DFT results

LAK ΔSCF on r2SCAN geometries run on amorphous In-Zn oxide (In:Zn = 5:1), In atom (with a share of the trapped electrons; neighbours O at 2.09, 2.13, 2.24, 2.30 and 2.48 Å; nearest metal In at 2.82 Å; 5.06 Å from the defect) at interstitial H (charge -1; as a hydroxyl; nearest metals In at 2.4 Å, In at 2.6 Å, In at 2.6 Å, In at 2.9 Å and In at 3.0 Å) (remark: not checked against measurements; a learned potential made the glass; it may ionize in a larger cell; metals trap two of the electrons, and in HSE06 such forms are almost never as stable as charge +1; includes a lasting rearrangement of the glass; without the cell's charged background, about 0.2 eV higher per unit of positive charge) finished: In 3d core-level binding energy shift relative to the In average in the defect-free film = -0.49 eV
r2SCAN on r2SCAN+rVV10 geometries run on clean NiAl(110), surface Al atom (bonded to 6 Ni and 3 Al, and to N of the adsorbate; 0.2 Å above the adsorbate-free surface's top heavy atom) beside intact adsorbed SiH3(NMe2), θ = 1.08 nm⁻² finished: net Bader charge of the aluminum atom in the ground state = 1.79 e, QTAIM charge of Al in the presence of the core hole, including the hole's charge = 0.37 e
r2SCAN-D4/SMD//B3LYP-D4 with no outer waters run on aqueous ligand substitution [Ge(OH)5]⁻ + C2H2O4 → [Ge(C2O4)(OH)3(H2O)]⁻ + H2O, ligand, in any protonation state: oxalate (remark: not checked against measurements, and ωB97M-V/SMD's mean absolute error on binding constants is 8.1 log units) finished: logarithm of the equilibrium constant (log_10 K) at 25 °C = 12.5
optB88-vdW//rev-vdW-DF2 run on SiI2OH adsorbed on Si-terminated hexagonal MoSi2(10-11) (remark: the same calculation in rev-vdW-DF2 missed its lab check) finished: formation energy relative to H2O(g), SiH4(g), HI(g) and H2(g) = -3.64 eV
TASK on r2SCAN geometries run on 3C-SiC (F-43m) with Te on 3.12% of the Si sites (1.5×10²¹ cm⁻³), periodic array of neutral dopants, at the undoped r2SCAN lattice, site symmetry -43m, no spin-orbit coupling (remark: the same calculation in HSE06 missed its lab check; another form is close in energy, and other methods may prefer it) finished: electron optical mass (pristine host, rigid-band model, same carrier concentration) = 0.385 m₀, unscreened ħω_p (undoped host, rigid bands, same electron concentration) = 3.29 eV
RPBE on rescaled r2SCAN geometries run on cubic scandium trialuminide (Pm-3m), substrate-free layer, 1.84 nm thick, parallel to the (100) plane, 9-atomic-layer slab with two Al-terminated surfaces (remark: not checked against measurements) finished: formation energy per atom relative to the bulk compound at 0 K (chemical potential of excess atoms taken from aluminum metal) = 0.130 eV/atom, 0 K surface excess energy per nominal area with a metallic Al reservoir for off-stoichiometric atoms = 1.09 J/m^2
transition-state theory on HSE06-D3(BJ)//r2SCAN+rVV10 run on amorphous Si3N4, surface groups: 4.3 NH2/nm² + 4.3 NH/nm², reaction Ru(tmm)(CO)3 → Ru(tmm)(CO)2* + CO (Ru(tmm)(CO)3 = tricarbonyl(trimethylenemethane)ruthenium) at a full inhibitor layer of acetic acid (bound by AcOH + NH2* → C2H3O2* + NH3; 4.3 per nm²), less one molecule per cell,, 10 Pa gas pressure, 1.16 nm² cell (remark: not checked against measurements; its edge-sharing tetrahedra may be unusually reactive; one patch of a glass that a learned potential made; the slab has a lower form; with estimated vibrations) finished: log10 of the net turnover frequency in s⁻¹ at 150 °C, neglecting competing reactions = -14.3, log10 of the net turnover frequency in s⁻¹ at 250 °C, neglecting competing reactions = -11.6, log10 of the net turnover frequency in s⁻¹ at 350 °C, neglecting competing reactions = -9.8
harmonic transition-state theory on rev-vdW-DF2 run on the reaction chd* → cyclo[CH2CHCHCHCHCH]* + H* on Al-terminated RuAl(100), chd: 1,3-cyclohexadiene (remark: this method missed its lab check on barriers; the program warned about an electronic state) finished: log10 kf(200 °C) in s⁻¹ = 3.0, log10 kf(300 °C) in s⁻¹ = 4.9, log10 kf(400 °C) in s⁻¹ = 6.2, base-10 logarithm of the per-site reverse rate constant in s⁻¹ at 300 °C and unit coverages = 4.8, log10 of the reaction probability per gas-surface collision at 300 °C = 0.0
r2SCAN+rVV10 run on freestanding ZnO thin film with (11-20) orientation and 8 cation layers derived from the wurtzite structure (P63mc), no adsorbates (remark: this method missed its lab check) finished: interlayer relaxation between cation layers 1 and 2 relative to the bulk (numbered from the surface, averaged over both faces) = -17.4 %, interlayer relaxation between cation layers 2 and 3 relative to the bulk (numbered from the surface, averaged over both faces) = 4.8 %, interlayer relaxation between cation layers 3 and 4 relative to the bulk (numbered from the surface, averaged over both faces) = -2.1 %, interlayer relaxation between cation layers 4 and 5 relative to the bulk (numbered from the surface, averaged over both faces) = 1.8 %
rev-vdW-DF2//r2SCAN+rVV10 run on bare TiN(100), reaction Ru(tmm)(CO)3 → Ru(tmm)(CO)2* + CO* (Ru(tmm)(CO)3 = tricarbonyl(trimethylenemethane)ruthenium) at a full inhibitor layer of butyltrihydroxysilane (bound by Si(nBu)(OH)3 → SiC4H11O3* + ½ H2; 5.6 per nm²), 1.78 nm² cell (remark: not checked against measurements; a surface atom is drawn up, over an unknown barrier; from a constrained structure, not a true saddle) finished: ETS relative to the separated reactants = 10.00 eV, change in transition-state energy due to the inhibitor (inhibited − uninhibited, most favorable site on each) = 10.30 eV
transition-state theory with Eckart tunneling on PW6B95-D3(BJ)//ωB97X-D3(BJ) run on the gas-phase protolysis WOCl4 + HCOOH → WO(HCOO)Cl3 + HCl (remark: the same calculation in ωB97M-V missed its lab check on rates; overstated, as the saddle lies below the reactants) finished: log10 of the high-pressure-limit rate constant (cm³ molecule⁻¹ s⁻¹) at 100 °C = -13.5, log10 of the high-pressure-limit rate constant (cm³ molecule⁻¹ s⁻¹) at 200 °C = -13.6, log10 of the high-pressure-limit rate constant (cm³ molecule⁻¹ s⁻¹) at 300 °C = -13.6, log10 of the high-pressure-limit rate constant (cm³ molecule⁻¹ s⁻¹) at 400 °C = -13.6
scalar-relativistic LDA run on two-atom system of uncharged Cl and Zn in free space, lowest-lying state found, measured from the free-atom dissociation limit (remark: not checked against measurements) finished: interatomic potential energy U(r) at r = 0.2 Å = 9595.7 eV, interatomic potential energy U(r) at r = 0.25 Å = 5964.7 eV, interatomic potential energy U(r) at r = 0.3 Å = 3843.8 eV, interatomic potential energy U(r) at r = 0.35 Å = 2581.6 eV, interatomic potential energy U(r) at r = 0.4 Å = 1809.9 eV, interatomic potential energy U(r) at r = 0.45 Å = 1318.8 eV